Simulation summary

At the DFT (r2SCAN) level, O-vacancy defect near the interface of an amorphous Al2O3 film on amorphous In3GaZn2O8 (2.1 Å into the amorphous Al2O3 from interface 2, total charge 0, reaction: the O vacancy + H2 → 2 H on its cations) (remark: one path at one site in one model; may include a change elsewhere in the stack; not checked against measurements) shows a final-state energy relative to the isolated neutral site and gas-phase H2 of -0.49 eV.